{"formula": "cleavage of the IrHF–H bond in gas-phase IrH2F", "xc": "CCSD(T)//ωB97X-D3(BJ)", "remark": "not checked against measurements; a ground state's spin is unsure", "bond dissociation energy D_0 [eV]": 3.20}
{"formula": "monoclinic hafnium dioxide", "sg": "P21/c", "case": "Al_{Hf}-N_{O}, charge +3, at a 3-fold site of O, C1 symmetry, local vibrational mode: the highest of 2, mainly a stretch of O-N", "xc": "DFT-r2SCAN", "mode kinetic energy fraction on the defect N": 0.56, "normalized kinetic energy distribution (KED) weight in the mode for a neighboring O atom 1.30 Å away from the defect's N": 0.37, "normalized kinetic energy distribution (KED) weight in the mode for a neighboring O atom 1.37 Å away from the defect's N": 0.05}
{"formula": "wurtzite GaN with Gd on 33.3% of the cation sites", "case": "(0001) film at -2% biaxial strain, one quasi-random Ga32Gd16N48 cell, single domain", "xc": "DFT-r2SCAN", "remark": "not checked against measurements", "elastic tensor component C11 [GPa]": 227, "elastic tensor component C12 [GPa]": 124, "elastic tensor component C13 [GPa]": 119, "elastic tensor component C33 [GPa]": 249, "elastic tensor component C44 [GPa]": 45}
{"formula": "amorphous Ga-Zn mixed oxide with a molar Ga-to-Zn ratio of 2:1", "case": "O atom (neighbours Ga at 1.82 Å (which has 3 O), Ga at 1.88 Å (4 O), Zn at 2.01 Å (4 O); 1.62 Å from the defect) at an O vacancy (charge +1; the missing O was bonded to 3 Ga; nearest metals Ga at 1.5 Å, Ga at 2.2 Å, Ga at 2.6 Å, Zn at 3.3 Å and Ga at 3.3 Å)", "xc": "DFT-r2SCAN", "remark": "not checked against measurements; a learned potential made the glass; this form is never the stable one in HSE06", "contact hyperfine parameter for O-17 [MHz]": -49.3, "smallest-magnitude ¹⁷O A-tensor principal component [MHz]": -39.0, "¹⁷O HFC tensor principal value of intermediate magnitude [MHz]": -39.4, "largest-magnitude ¹⁷O A-tensor principal component [MHz]": -69.4}
{"formula": "aqueous deprotonation step [Mn(OH)3(H2O)]⁻ → [Mn(OH)4]²⁻ + H⁺", "xc": "r²SCAN-D4/SMD//B3LYP-D4 with no outer waters and a literature proton hydration energy", "remark": "the same calculation in ωB97M-V/SMD missed its lab check; the method's mean absolute error on like measurements is 4.0 log units", "acid ionization constant (pK_a) at 25 °C": 16.9}
{"formula": "amorphous In-Ga oxide (In:Ga = 1:1)", "case": "O atom (bonded to 1 In and 2 Ga; 2.83 Å from the defect) at an O vacancy holding one H (charge +1; as H on metal; the missing O was bonded to 1 In and 3 Ga; nearest metals Ga at 1.8 Å, In at 2.0 Å, Ga at 2.5 Å, Ga at 2.7 Å and Ga at 3.0 Å)", "xc": "DFT-r2SCAN", "remark": "not checked against measurements; a learned potential made the glass; without the cell's charged background, about 0.2 eV higher per unit of positive charge; with the core hole its sign may differ", "initial-state contribution to the O 1s binding energy shift from the average over O atoms in the defect-free film [eV]": 0.33, "initial-state contribution to the O 1s binding energy shift, referenced to the same atom with no defect present [eV]": 0.12}
{"formula": "boron nitride (BN)", "sg": "F-43m", "case": "Sn on B's site at the coherent twin boundary on (111), rotation-type twin, total supercell charge +1", "xc": "DFT-r2SCAN", "remark": "not checked against measurements", "dopant segregation energy at the site closest to the fault plane, taken from the side of the polar fault with the lower dopant energy, negative values meaning segregation is favored [eV]": -0.195, "minimum segregation energy over sites near the planar fault, for the side of the polar fault on which the defect has the lower energy, negative if bound to the fault [eV]": -0.298}
{"formula": "IGZO (InGaZnO4)", "sg": "P2/m", "case": "N_{O}-V_{O}, ordered cation sublattice, sites O(2 Ga + 2 Zn, d̄ = 2.03 Å) and O(3 In + 1 Zn, d̄ = 2.12 Å), M = 0 μB at q = +3 and 1 μB at q = +2", "xc": "DFT-r2SCAN", "remark": "one charge is never the lowest (negative U); a lower electronic state was found; the pair isn't bound at some charges; an unsure charge correction; one charge would lose its carrier to a band; one vibration describes it poorly; from an extrapolated curve; such barriers missed their lab check, and real ones can be far lower", "classical barrier for electron capture at charge state +3 (configuration-coordinate diagram) [eV]": 0.65}
{"formula": "orthorhombic germanium monoselenide", "case": "C_{Se}", "xc": "DD-RSH-CAM", "remark": "may be too deep; a charge may not be stable", "(-1/-2) thermodynamic transition level above the valence band edge [eV]": 0.37, "(-1/-2) thermodynamic transition level below the conduction band edge [eV]": 0.92}
{"formula": "layered hexagonal (held flat) AlN with Sc on 16.7% of the cation sites", "case": "clamped to the wurtzite phase's (0001) plane at +3% biaxial strain, one quasi-random Al40Sc8N48 cell", "xc": "HSE06 on r²SCAN+rVV10 geometries", "remark": "not checked against measurements", "valence band offset (this phase's VBM minus the wurtzite film's, aligned on the anions) [eV]": 1.02, "CBM relative to the wurtzite film's CBM (anion-aligned) [eV]": -0.26}
{"formula": "oxidation of the In–P bond in the InP cluster model In(OH)2(H2O)-PH2 by H2O2 in aqueous solution", "case": "3 extra explicit H2O, [etchant] = 1 M, multistep oxidation pathway", "xc": "r²SCAN-D4/SMD//B3LYP-D4", "remark": "this method missed its lab check; includes the metal's uptake of water; the metal may hold too few waters", "ΔG of the reactant complex vs. separated reactants (25 °C) [kJ mol⁻¹]": -30.5, "Gibbs energy of the first transition state relative to the separated reactants (P-O forms, O-O breaks and 2 H transfers, 25 °C) [kJ/mol]": 48.5, "Gibbs energy of the first intermediate relative to the separated reactants (with the bond whole and no new group other than water on the metal after the oxidant has split, 25 °C) [kJ/mol]": -307.6, "Gibbs energy of the second intermediate relative to the separated reactants (with the bond whole and no new group other than water on the metal after the oxidant has split, 25 °C) [kJ/mol]": -337.2, "free-energy change at 25 °C on going from the isolated reactants to the third transition state (formation of the In-O bond) [kJ mol⁻¹]": -318.8, "Gibbs energy of the third intermediate relative to the separated reactants (with the bond whole and a new group other than water on the metal after the oxidant has split, 25 °C) [kJ/mol]": -337.8}
{"formula": "the reaction MoCp(CO)* → Mo(Cp)* + CO* on Mo(321)", "xc": "RPBE//rev-vdW-DF2", "remark": "the barrier may be far too high, as the path may not begin at the reactant's lowest pose", "forward activation barrier from the adsorbed reactant [eV]": 1.31}
{"formula": "surface reaction SiFI3* → SiI3* + F* on the Si-terminated IrSi(011) surface (axes b < a < c)", "xc": "rev-vdW-DF2", "remark": "not checked against measurements", "reaction energy relative to isolated adsorbed species, without coadsorbate interactions [eV]": -1.72}
{"formula": "second transition state in the aqueous cleavage of the Si-N bond of Si(NH2)2F-NHSiH3 (a cluster model of silicon nitride) by two HF", "case": "3 further explicit waters, etchant at 1 mol/L, its parts already together, associative path; at this point: H transfer", "xc": "B3LYP-D4/C-PCM", "d(Si–N) for the bond to the leaving group [Å]": 1.711, "modulus of the imaginary frequency ω_i [1/cm]": 590}
{"formula": "NH2/NH-terminated β-Si3N4(0001) (6.0 NH2/nm², 6.0 NH/nm²)", "case": "etch step (*N)2(*NH)SiBr + H2O(g) → (*N)2SiBr(OH)···*NH2 (H2O adding across the Si-N back bond (to *NH)), 1.50 nm² supercell", "xc": "HSE06-D3(BJ)//r²SCAN+rVV10", "remark": "r2SCAN+rVV10 missed its lab check on barriers; a lower path may exist", "E_a (from the adsorbed state) [eV]": 2.12, "E(TS) − E(separated reactants) [eV]": 1.64}
{"formula": "gas-phase dissociative ionization e⁻ + MnCpF → MnCp⁺ + F + 2 e⁻", "xc": "r²SCAN-D4//ωB97X-D3(BJ)", "remark": "not checked against measurements", "0 K thermochemical threshold energy [eV]": 12.26}
{"formula": "gas-phase ligand exchange Cu(Me-amd) + Si2H6 → CuH + CH3NC(CH3)N(CH3)SiH2SiH3", "case": "Me-amd: N,N'-dimethylacetamidinate", "xc": "transition-state theory with Eckart tunneling on PBE0-D3(BJ)//ωB97X-D3(BJ)", "remark": "not checked against measurements; overstated, as the saddle lies below the reactants; the pair may be trapped as a complex", "log10(k_∞/cm³ molecule⁻¹ s⁻¹) at 100 °C": -9.6, "log10(k_∞/cm³ molecule⁻¹ s⁻¹) at 200 °C": -9.7, "log10(k_∞/cm³ molecule⁻¹ s⁻¹) at 300 °C": -9.8, "log10(k_∞/cm³ molecule⁻¹ s⁻¹) at 400 °C": -10.3}
{"formula": "acid hydrolysis of the Si–C bond in the low-k organosilicate cluster model Si(CH3)3-CH3 by aqueous H3O⁺", "case": "3 extra explicit H2O, [etchant] = 1 M, dissociative mechanism", "xc": "PBE0-D3(BJ)/SMD//B3LYP-D4", "remark": "this method missed its lab check; the change with temperature is unreliable; probably too high, as the hydronium must stay beside the bond", "log₁₀(k_TST/s⁻¹) per bond (80 °C, [etchant] = 1 M)": -10.7, "log₁₀(k_TST/s⁻¹) per bond (160 °C, [etchant] = 1 M)": -7.9}
{"formula": "3C-silicon carbide", "sg": "F-43m", "case": "Sr_{Si}", "xc": "DFT-r2SCAN", "remark": "this charge state isn't settled", "d_min(Sr–C), q = +2 [Å]": 2.32, "Sr off-site displacement, q = +2 [Å]": 0.04}
{"formula": "scandium trialuminide (Al3Sc)", "sg": "Pm-3m", "case": "Ti diffusion via vacancies, substitutional on the Al site, paired with an Al vacancy, chemical potentials limited by the elemental phases or spontaneous vacancy formation, competing compounds neglected", "xc": "RPBE on r²SCAN geometries", "remark": "the same calculation in r2SCAN missed its lab check; an upper bound; diffusion in real samples may be far faster", "Q with thermal equilibrium vacancies (Al-rich limit) [eV]": 2.39, "Q with thermal equilibrium vacancies (Sc-rich limit) [eV]": 1.81}
{"formula": "gas-phase dissociative ionization e⁻ + BMe3(NCMe) → BMe3⁺ + MeCN + 2 e⁻", "case": "NCMe: acetonitrile", "xc": "CCSD(T)//ωB97X-D3(BJ)", "remark": "not checked against measurements", "0 K thermochemical threshold energy [eV]": 10.11}
{"formula": "reactant complex of the gas-phase protolysis Ir(MeCp)(cod) + HCl → Ir(cod)Cl + MeCpH", "case": "singlet; MeCpH: 1-methylcyclopentadiene, cod: 1,5-cyclooctadiene", "xc": "ωB97X-D3(BJ)", "relative entropy at 298 K and 1 bar (vs. separated reactants) [J/(mol K)]": -138.3, "Σq_Hirshfeld (atoms of reactant 1) [e]": 0.06}
{"formula": "clean TiN(100)", "case": "inhibitor layer of chlorotrimethylsilane (bound by SiMe3Cl → SiC3H9* + Cl*), 1.78 nm² surface unit cell, packing density 0.6 molecules/nm²", "xc": "r²SCAN+rVV10", "remark": "its electronic state is in doubt", "electronic work function (eWF) [eV]": 3.66}
{"formula": "alpha-quartz silicon dioxide", "sg": "P3221", "case": "B_{Si}-Mg_{Si}, charge -2, spin 1/2, about C1 symmetry, nucleus: Mg with 4 O at 1.87 to 2.00 Å, part of the defect, 2.0 Å from the atom with the most spin", "xc": "r²SCAN on HSE06 geometries", "remark": "the isotropic part lacks core polarization", "²⁵Mg isotropic hyperfine coupling constant [MHz]": 2.98, "dipolar hyperfine constant b(²⁵Mg) with A∥ = a + 2b [MHz]": -0.21}